Calculated properties

According to DFT-r2SCAN, Zn3MnCr8Se16 (space group R3m) has a 4p orbital population per Se atom (occupied states) of 4.8 and a barycentre of the filled part of the Se 4p band referenced to the valence band edge Ev of -2.99 eV.

According to DFT-r2SCAN, K2ThIrO6 (space group Fm-3m) has a 3p orbital population per K atom (occupied states) of 6.0, a barycentre of the filled part of the K 3p band referenced to the valence band edge Ev of -12.49 eV, a 6d orbital population per Th atom (occupied states) of 1.5, a barycentre of the filled part of the Th 6d band referenced to the valence band edge Ev of -3.26 eV, a 5f orbital population per Th atom (occupied states) of 0.7 and a barycentre of the filled part of the Th 5f band referenced to the valence band edge Ev of -2.39 eV.

At the DFT-r2SCAN level, CaZr4Pd5 (space group P4/mmm) shows a 4d orbital population per Zr atom (occupied states) of 2.9, a mean energy of the filled zirconium 4d states measured from the Fermi level of -2.48 eV, a 4d orbital population per Pd atom (occupied states) of 9.2 and a mean energy of the filled palladium 4d states measured from the Fermi level of -3.74 eV.

According to DFT-r2SCAN, FePtAl2 (space group Fm-3m) has a 3d orbital population per Fe atom (occupied states) of 7.1, a mean energy of the filled iron 3d states measured from the Fermi level of -1.46 eV, a 5d orbital population per Pt atom (occupied states) of 9.0, a mean energy of the filled platinum 5d states measured from the Fermi level of -4.63 eV, a 3p orbital population per Al atom (occupied states) of 2.3 and a mean energy of the filled aluminum 3p states measured from the Fermi level of -4.50 eV.

According to DFT-r2SCAN, K2Cu2MgSe4 (space group C2/m) has a 3p orbital population per K atom (occupied states) of 6.0, a mean energy of the filled potassium 3p states measured from the Fermi level of -13.74 eV, a 3d orbital population per Cu atom (occupied states) of 9.6, a mean energy of the filled copper 3d states measured from the Fermi level of -2.30 eV, a 4p orbital population per Se atom (occupied states) of 5.1 and a mean energy of the filled selenium 4p states measured from the Fermi level of -2.22 eV.

At the DFT-r2SCAN level, Sr5Mg4Al (space group P4/mmm) shows a 3p orbital population per Al atom (occupied states) of 2.9 and a mean energy of the filled aluminum 3p states measured from the Fermi level of -1.04 eV.

At the DFT-r2SCAN level, IrPt5 (space group C2/m) shows a 5d orbital population per Ir atom (occupied states) of 7.8, a mean energy of the filled iridium 5d states measured from the Fermi level of -3.42 eV, a 5d orbital population per Pt atom (occupied states) of 8.9 and a mean energy of the filled platinum 5d states measured from the Fermi level of -3.61 eV.

According to DFT-r2SCAN, LaRhAl4 (space group Pmma) has a 3p orbital population per Al atom (occupied states) of 2.0 and a mean energy of the filled aluminum 3p states measured from the Fermi level of -3.62 eV.

At the DFT-r2SCAN level, FeCo4Zn (space group Cmmm) shows a 3d orbital population per Fe atom (occupied states) of 6.7, a mean energy of the filled iron 3d states measured from the Fermi level of -3.19 eV, a 3d orbital population per Co atom (occupied states) of 7.8, a mean energy of the filled cobalt 3d states measured from the Fermi level of -2.96 eV, a 3d orbital population per Zn atom (occupied states) of 10 and a mean energy of the filled zinc 3d states measured from the Fermi level of -7.55 eV.

According to r²SCAN+rVV10, Ba3Al2As4 (space group Pnma) has a 5p orbital population per Ba atom (occupied states) of 6.0, a barycentre of the filled part of the Ba 5p band referenced to the valence band edge Ev of -13.32 eV, a 3p orbital population per Al atom (occupied states) of 1.9, a 4s orbital population per As atom (occupied states) of 1.6, a barycentre of the filled part of the As 4s band referenced to the valence band edge Ev of -9.85 eV and a 4p orbital population per As atom (occupied states) of 4.5.

According to DFT-r2SCAN, BaInIO6 (space group P312) has a 5p orbital population per I atom (occupied states) of 1.4, a barycentre of the filled part of the I 5p band referenced to the valence band edge Ev of -5.57 eV, a 2p orbital population per O atom (occupied states) of 5.0 and a barycentre of the filled part of the O 2p band referenced to the valence band edge Ev of -2.00 eV.

According to DFT-r2SCAN, CsMgRhF6 (space group Imma) has a 5p orbital population per Cs atom (occupied states) of 6.0, a barycentre of the filled part of the Cs 5p band referenced to the valence band edge Ev of -6.76 eV, a 4d orbital population per Rh atom (occupied states) of 7.0, a barycentre of the filled part of the Rh 4d band referenced to the valence band edge Ev of -1.93 eV, a 2p orbital population per F atom (occupied states) of 5.7 and a barycentre of the filled part of the F 2p band referenced to the valence band edge Ev of -4.10 eV.

At the r²SCAN+rVV10 level, TcBr2 (space group C2/m) shows a 4d orbital population per Tc atom (occupied states) of 5.9, a barycentre of the filled part of the Tc 4d band referenced to the valence band edge Ev of -3.15 eV, a 4p orbital population per Br atom (occupied states) of 5.3 and a barycentre of the filled part of the Br 4p band referenced to the valence band edge Ev of -4.31 eV.

According to DFT-r2SCAN, ThFe4Al8 (space group I4/mmm) has a 3p orbital population per Al atom (occupied states) of 2.2 and a mean energy of the filled aluminum 3p states measured from the Fermi level of -3.68 eV.

At the DFT-r2SCAN level, YPd9In2 (space group P4/mmm) shows a 4d orbital population per Y atom (occupied states) of 2.0, a mean energy of the filled yttrium 4d states measured from the Fermi level of -2.64 eV, a 4d orbital population per Pd atom (occupied states) of 9.3, a mean energy of the filled palladium 4d states measured from the Fermi level of -2.46 eV, a 5s orbital population per In atom (occupied states) of 1.1 and a mean energy of the filled indium 5s states measured from the Fermi level of -5.73 eV.

At the DFT-r2SCAN level, ordered Pd7In0.5Ga0.5 (space group P4/mmm) shows a 4s orbital population per Ga atom (occupied states) of 1.2, a mean energy of the filled gallium 4s states measured from the Fermi level of -6.85 eV, a 4p orbital population per Ga atom (occupied states) of 2.0 and a mean energy of the filled gallium 4p states measured from the Fermi level of -3.85 eV.